{"compound": "scandium platinum antimonide ScPt6Sb", "space_group": "P4/mmm", "method": "DFT-r2SCAN", "N(E_F) including spin-orbit coupling [per eV per atom]": 0.38}